DFT results

Crystal	Case	Method	Remark	Binding energy (positive if bound) relative to interstitial H 5.7 Å into the GaN (Fermi level at the VBM of GaN) [eV]	Binding energy (positive if bound) relative to interstitial H 5.7 Å into the GaN (Fermi level at mid-gap of GaN) [eV]
Ga dangling bond (backed by three N) with added H near the interface of SiO2 on GaN(1-100)	0.6 Å deep in GaN, measured from interface 1	DFT (r2SCAN)	one site in one model; a lower structure may be missing; the passivant doesn't stay bonded at the defect; the defect moves or rebonds away from this site; not checked against measurements	1.14	1.14